Compound & Symmetry & Method & Smallest aluminum–aluminum separation d$_{min}$ [Å] & Shortest Ca–Al distance [Å] \\
\hline
Ca3Al8 & Immm & r²SCAN & 2.58 & 3.26 \\